Simulation summary

According to HSE, InAu2PdAg in P3m1, no. 156 has a calculated band gap of 0.00 eV.

According to optB88-vdW, RhCu in Pm-3m has a DOS near EF (about ±0.2 eV) of 1.365 states/eV per atom, a mean Fermi velocity ⟨vF⟩ of 3.106 10⁵ m/s, a spin polarization near the Fermi level of -31.48 % and a highest spin magnetic moment among all atomic sites of 0.766 μB.